bare Ru(0001) surface relative to amorphous TiO₂ with 4.1 OH nm⁻², initial uptake of bis(ethylcyclopentadienyl)ruthenium after the inhibitor butanal (100 Pa; a layer with a one-molecule gap in each cell wherever it stays), precursor at 10 Pa
functional: transition-state theory on rev-vdW-DF2//r2SCAN+rVV10 (no better than guessing on published processes)
remark: this method missed its lab check on sticking probabilities; first steps on ideal surfaces, not a film's selectivity; one patch of a glass that a learned potential made; this approach missed its lab check on selectivity; uptake on Ru(0001) may be too high; uptake on TiO2 is rough
log10 uptake rate on Ru(0001) minus log10 uptake rate on TiO₂ at 150 °C: 14.1
log10 uptake rate on Ru(0001) minus log10 uptake rate on TiO₂ at 250 °C: 11.1
log10 uptake rate on Ru(0001) minus log10 uptake rate on TiO₂ at 350 °C: 9.0